Simulation summary

the Pt(111)/w-AlN(0001)/Pt(111) capacitor in short circuit (8 cation planes thick, fcc Pt strained to fit the film, abrupt single-domain model, with 1 N added for each outermost cation at its top interface, polarized toward the top interface) was studied in RPBE on r²SCAN+rVV10 geometries (remark: not checked against measurements; an electrode reconstructed; an electrode reconstructed in the reference capacitor), where its electron barrier shift ΔΦe at the upper interface (nonstoichiometric minus stoichiometric) equals -1.11 eV.
Within PBEsol on r²SCAN+rVV10 geometries, the Mo(110)/w-Al₀.₆₇Sc₀.₃₃N(0001)/Mo(110) capacitor in short circuit (8 cation planes thick, ordered alloy with zigzag chains of the rarer cation, bcc Mo strained to fit the film, single domain, with 1/3 F added for each outermost cation at its top interface, polarized toward the top interface) (remark: not checked against measurements) is found to have an electron barrier shift ΔΦe at the upper interface (nonstoichiometric minus stoichiometric) of -0.06 eV.